Simulation summary

Compound	System	Method	Remark	Result
bare (111) face of copper	H2O adsorbed on a full inhibitor layer of 1-hexyne (bound by BuCCH → C6H9* + ½ H2; 6.1 per nm²), A = 1.48 nm², P = 10 Pa	transition-state theory on r2SCAN+rVV10	this method missed its lab check on layers' densities and losses; includes a rearrangement of the surface	lg θ$_{eq}$ for molecular adsorption at 250 °C, with no reactions considered -10.2
amorphous HfO2 with 6.7 OH per nm²	Si3H8 adsorbed, 1.19 nm² cell, gas at 10 Pa	transition-state theory on r2SCAN+rVV10	not checked against measurements; one patch of a glass that a learned potential made	lg θ$_{eq}$ for molecular adsorption at 250 °C, with no reactions considered -6.3
bare TiN(100) surface	trimethylgallium adsorbed on a full inhibitor layer of butanethiol (bound by BuSH → C4H9S* + ½ H2; 5.6 per nm²), A = 1.78 nm², P = 10 Pa	transition-state theory on rev-vdW-DF2//r2SCAN+rVV10	not checked against measurements; its electronic state is in doubt; the reference layer relaxed to a lower form; with estimated vibrations	lg θ$_{eq}$ for molecular adsorption at 250 °C, with no reactions considered -9.7
bare (0001) face of cobalt	H2O adsorbed on a full inhibitor layer of acetic acid (bound by AcOH → C2H3O2* + ½ H2; 6.8 per nm²), A = 1.47 nm², P = 10 Pa	transition-state theory on optB88-vdW//r2SCAN+rVV10	r2SCAN+rVV10 missed its lab check on layers' densities and losses	lg θ$_{eq}$ for molecular adsorption at 250 °C, with no reactions considered -7.1
bare (0001) face of ruthenium	bis(cyclopentadienyl)cobalt adsorbed on a full inhibitor layer of acetylacetone (enol) (bound by Hacac → C5H7O2* + ½ H2; 2.5 per nm²), less one molecule per cell,, A = 1.57 nm², P = 10 Pa	transition-state theory on optB88-vdW//r2SCAN+rVV10	not checked against measurements; with estimated vibrations	lg θ$_{eq}$ for molecular adsorption at 250 °C, with no reactions considered -1.2
Si(100)-(2×1) surface with one OH and one H per dimer and all OH groups aligned on one side of the row	tricarbonyl(trimethylenemethane)ruthenium adsorbed, A = 1.18 nm², P = 10 Pa	transition-state theory on ωB97M-V//r2SCAN+rVV10	not checked against measurements	lg θ$_{eq}$ for molecular adsorption at 250 °C, with no reactions considered -8.4
α-cristobalite SiO2(101) with 4.9 NH2 per nm²	bis(cyclopentadienyl)ruthenium adsorbed, 1.63 nm² cell, gas at 10 Pa	transition-state theory on r2SCAN+rVV10	not checked against measurements; the slab has a lower form; the surface is metastable, as it has a lower form	lg θ$_{eq}$ for molecular adsorption at 250 °C, with no reactions considered -5.6
bare TiC(100) surface	RuO4 adsorbed, A = 1.21 nm², P = 10 Pa	transition-state theory on optB88-vdW//r2SCAN+rVV10	not checked against measurements; a structure isn't fully relaxed	lg θ$_{eq}$ for molecular adsorption at 250 °C, with no reactions considered 0.0
Cu2O(100) with 5.6 bridging OH per nm² (a model of copper's native oxide), carrying the product of Ru(cymene)(chd) → C16H21Ru* + H* (by C-H scission, and then H2O leaves to the gas, taking the surface's OH with it)	H2 adsorbed, A = 1.43 nm², P = 10 Pa	transition-state theory on r2SCAN+rVV10	not checked against measurements; the precursor's own reaction is doubtful	lg θ$_{eq}$ for molecular adsorption at 250 °C, with no reactions considered -8.3
AlN(0001), with NH2 on three in four of the top Al atoms and NH3 on the rest, carrying the product of N-H* + Ru(acac)3 → N-Ru(acac)2* + Hacac	H2 adsorbed, A = 1.00 nm², P = 10 Pa	transition-state theory on optB88-vdW//r2SCAN+rVV10	not checked against measurements; the polar slab has an unscreened field; the precursor's own reaction is doubtful	lg θ$_{eq}$ for molecular adsorption at 250 °C, with no reactions considered -7.8
bare (110) face of tungsten	dicarbonyl(methylcyclopentadienyl)(nitrosyl)molybdenum adsorbed on a full inhibitor layer of aniline (bound by aniline → C6H6N* + ½ H2; 2.7 per nm²), A = 1.48 nm², P = 10 Pa	transition-state theory on rev-vdW-DF2//r2SCAN+rVV10	not checked against measurements; with estimated vibrations	lg θ$_{eq}$ for molecular adsorption at 250 °C, with no reactions considered -7.6
amorphous Si$_3$N$_4$ with surface densities of 4.3 NH$_2$ and 4.3 NH per nm²	bis(ethylcyclopentadienyl)ruthenium adsorbed on a full inhibitor layer of pinacolborane (bound by HBpin + H* → BC6H12O2* + H2; 1.7 per nm²), A = 1.16 nm², P = 10 Pa	transition-state theory on rev-vdW-DF2//r2SCAN+rVV10	not checked against measurements; one patch of a glass that a learned potential made; the slab has a lower form; with estimated vibrations	lg θ$_{eq}$ for molecular adsorption at 250 °C, with no reactions considered -9.0
β-Mo$_2$N-type W$_2$N(001), tetragonal, bare	bis(ethylcyclopentadienyl)ruthenium adsorbed on a full inhibitor layer of (dimethylamino)trimethylsilane (bound by SiMe3(NMe2) → SiC5H14N* + ½ H2; 2.0 per nm²), A = 1.46 nm², P = 10 Pa	transition-state theory on r2SCAN+rVV10	not checked against measurements; its electronic state is in doubt; the slab has a lower form; with estimated vibrations	lg θ$_{eq}$ for molecular adsorption at 250 °C, with no reactions considered -5.0
bare NiAl(110) surface	MoCl5 adsorbed on a full inhibitor layer of butanethiol (bound by BuSH → C4H9S* + ½ H2; 6.5 per nm²), less one molecule per cell,, A = 0.92 nm², P = 10 Pa	transition-state theory on rev-vdW-DF2//r2SCAN+rVV10	not checked against measurements; each molecule is taken to wait as the bound ion; the adsorbed precursor is ionized, so this holds only at about one per cell; the reference layer relaxed to a lower form; with estimated vibrations	lg θ$_{eq}$ for molecular adsorption at 400 °C, with no reactions considered -3.9
amorphous Al$_2$O$_3$ at 7.2 OH·nm⁻² bearing the O-Co(C$_5$H$_5$)* species left when Cp2Co reacts with O-H* and gives off C5H6	H2 adsorbed, A = 1.11 nm², P = 10 Pa	transition-state theory on r2SCAN+rVV10	not checked against measurements; includes a rearrangement of the surface; its electronic state is in doubt; one patch of a glass that a learned potential made; the precursor's own reaction is doubtful; the slab has a lower form	lg θ$_{eq}$ for molecular adsorption at 250 °C, with no reactions considered -9.4
OH-terminated a-WO$_3$ (4.1 OH/nm²) as a model for tungsten native oxide	MoCl5 adsorbed on a full inhibitor layer of 3-hexyne (bound by hexyne + H* → C6H11*; 2.7 per nm²), A = 1.46 nm², P = 10 Pa	transition-state theory on rev-vdW-DF2//r2SCAN+rVV10	not checked against measurements; one patch of a glass that a learned potential made; with estimated vibrations	lg θ$_{eq}$ for molecular adsorption at 400 °C, with no reactions considered -8.5